Compound  Space group  Case  Theory  Result
aluminum nitride  -  Cd incorporated on the Al sublattice, q = 0, S = 1/2, approximately C_3v symmetry  DD-PBE0 on HSE06 geometries  total net spin on aluminum atoms 0.00 electrons; total net spin on cadmium atoms 0.05 electrons; total net spin on nitrogen atoms 0.95 electrons
alpha-Al2O3  R-3c  C on Al's site next to La on Al's site, charge +2, spin 1/2, about C1 symmetry  DD-PBE0 on HSE06 geometries  total net spin on aluminum atoms 0.00 electrons; total net spin on carbon atoms 0.00 electrons; total net spin on lanthanum atoms 0.04 electrons; total net spin on oxygen atoms 0.96 electrons